According to PBE, the Ga₄C₃(11-20) surface in No. 166 (t_film = 8.4 Å) (remark: doubtful: it includes the strain energy of another functional's geometry) has a surface formation energy of 1.28 J m-2.
According to PET-MAD-S 1.6 (machine-learned potential), the PbCd₄Se₅(100) surface in No. 44 (t_film = 8.9 Å) has a surface formation energy of 0.30 J m-2.